DFT results

| formula | symmetry | functional | relative energy vs. the P213 polymorph [meV/atom] |
|---|---|---|---|
| FeSi | P6₃/mmc | MACE-MPA-0 (machine-learned potential) | 729.3 |